Calculated properties

| crystal | space group | theory | result |
|---|---|---|---|
| tetragonal NaHoCr₂O₈ | I-4m2 | r2SCAN meta-GGA | m* of holes parallel to the (001) plane 4.0 mₑ; m_h* along c 9.9 mₑ |
| trigonal AgZnFeF₆ | P-31c | r2SCAN+U | m* of holes parallel to the (001) plane 11 mₑ; m_h* along c 6.6 mₑ |
| orthorhombic CH₅NTeZn | Pbca | r2SCAN+rVV10 | a-axis hole effective mass 0.77 mₑ; m_h* along c 1.4 mₑ |
| O'3-NaNiO2 | C2/m | r2SCAN+U | m_h at 2° to [100] 1.2 mₑ; hole eff. mass (b direction) 2.5 mₑ; hole effective mass at 2 degrees from the direction perpendicular to the ab plane 13 mₑ |
| RbSr2AtO6 | R-3 | r2SCAN meta-GGA | m* of holes parallel to the (001) plane 4.7 mₑ; m_h* along c 5.4 mₑ |
| orthorhombic Gd(SeO₃)Cl | Pnma | r2SCAN meta-GGA | a-axis hole effective mass 3.0 mₑ; m_h* along c 6.3 mₑ; hole eff. mass (b direction) 8.8 mₑ |
| monoclinic Li₂AlRhO₄ | C2/m | r2SCAN meta-GGA | hole eff. mass (b direction) 2.1 mₑ; m_h* along c 38 mₑ |
| monoclinic Cu₂ZrSe₂S | C2/m | r2SCAN meta-GGA | hole eff. mass (b direction) 0.33 mₑ; effective hole mass along a direction tilted 15° from the c axis 1.2 mₑ; hole effective mass at 15 degrees from the direction perpendicular to the bc plane 1.6 mₑ |
| tetragonal Ga₂SiSe | I-42d | r2SCAN meta-GGA | m* of holes parallel to the (001) plane 0.45 mₑ; m_h* along c 0.55 mₑ |
| monoclinic C₈H₅CoKO₅ | C2/c | r2SCAN+rVV10 | m_h* along c 3.0 mₑ |
| monoclinic PdBrCl | P2₁/c | r2SCAN+rVV10 | hole eff. mass (b direction) 1.4 mₑ; hole effective mass at 17 degrees from the direction perpendicular to the ab plane 1.9 mₑ; m_h at 17° to [100] 3.2 mₑ |
| Ruddlesden-Popper Ba₃Zr₂S₇ | P4₂/mnm | r2SCAN+rVV10 | m* of holes parallel to the (001) plane 2.9 mₑ; m_h* along c 36 mₑ |
| YTi2TaO8 | C2/m | r2SCAN meta-GGA | hole eff. mass (b direction) 1.9 mₑ; m*_h (20° off [101]) 2.3 mₑ; effective hole mass along a direction tilted 22° from the c axis 2.4 mₑ |
| monoclinic RbBe₂Br₅ | C2 | r2SCAN+rVV10 | hole eff. mass (b direction) 4.2 mₑ; m*_h (23° off [101]) 7.0 mₑ; effective mass of holes in the [10−1] direction 8.6 mₑ |
| monoclinic NaCO₂Cl | C2/m | r2SCAN meta-GGA | hole eff. mass (b direction) 1.6 mₑ; a-axis hole effective mass 1.6 mₑ |
| monoclinic Ba₂GaGeP | P2₁/m | r2SCAN+rVV10 | hole eff. mass (b direction) 0.091 mₑ; effective hole mass along a direction tilted 8° from the c axis 0.66 mₑ; hole effective mass at 8 degrees from the direction perpendicular to the bc plane 3.5 mₑ |